First-principles data

We ran r²SCAN on La6In2GaGe (No. 22) and found that its average distance d_avg from Ge to the 8 nearest atoms is 3.196 angstrom.
We ran r²SCAN on Sr6SiGeO2 (No. 31) and found that its average distance d_avg from Ge to the 8 nearest atoms is 3.380 angstrom.
When TiRu4SiGe2 (No. 47) is calculated with r²SCAN, the average distance d_avg from Ge to the 8 nearest atoms is 2.596 angstrom.